gaseous Pt(CO)2(NMe3), name: dicarbonyl(trimethylamine)platinum
functional: ωB97X-D3(BJ)
Hirshfeld charge on the Pt atom: 0.07 e
Hirshfeld charge on each carbonyl ligand: -0.12 e
Hirshfeld charge on the trimethylamine ligand: 0.16 e